Calculated properties

r²SCAN+rVV10 gives H-adsorbed ZrN(100) (θ = 28.6 H/nm², initially adsorbate-free surface) (0.84 nm² cell) (remark: a rebuilt layer, which a real surface needn't reach; from a provisional projection) a ⟨ICOHP⟩ of intact N–Zr back bonds before modification (lifted surface N bearing 2 added H) of -3.57 eV and an average ICOHP(N–Zr) after modification over the back bonds that remain intact for a lifted surface N bound to 2 added H of -3.82 eV.

r²SCAN+rVV10 gives hydroxylated monoclinic ZrO2(001) with 7.5 μ-OH per nm², after adsorbing 1.9 HF/nm² (1.07 nm² cell) (remark: from a provisional projection) an average O-Zr back-bond ICOHP before surface modification (bonds that stay intact, surface O that receives 1 added H) of -6.25 eV and a post-modification mean ICOHP of surviving back bonds to Zr at surface O bonded to 1 added H of -3.79 eV.